Compound  Space group  Method  Resistivity–mean free path product along the worst axis [×10⁻¹⁶ Ω m²]
orthorhombic CoTi3N  Cmcm  r2SCAN  35.2
hexagonal Sn3Y5Ge  P63/mcm  r2SCAN  58.5
monoclinic La4AsP2Te  P2/m  r2SCAN+rVV10  33.7
Nb5Ge2As  I4/mcm  r2SCAN  12.7